Computed values

| Crystal | Space group | Case | Theory | Energy of cleavage [J m⁻²] |
|---|---|---|---|---|
| ZnSbI | Cmcm | atomically thin sheet, 1 monolayer | HSE06+D3 | 0.14 |